B2 ScAl in Pm-3m | r2SCAN+SOC (remark: not checked against measurements) | ρ₀λ figure of merit in the constant-mean-free-path approximation: 19.6 ×10⁻¹⁶ Ω m²
NaCl-type HfC, geometry optimized at the r²SCAN level | r2SCAN+SOC | ρ₀λ figure of merit in the constant-mean-free-path approximation: 30.0 ×10⁻¹⁶ Ω m²